With LDA, we obtain for Al₇Te₁₀ (space group R32, rhombohedral) a calculated maximum bandgap in the neighbourhood of the Fermi energy of 1.386 eV and a calculated occupied-unoccupied gap of 1.386 eV.

With PBEsol, we obtain for a neutral In vacancy in YSc2InN4 (space group I-4m2) (under -0.75% of biaxial strain in the (001) plane, 40-atom cell) (remark: doubtful: the moment doesn't fit the electron count, so bands are partly filled on this k-mesh) a calculated maximum bandgap in the neighbourhood of the Fermi energy of 0.709 eV and a calculated occupied-unoccupied gap of 0.000 eV.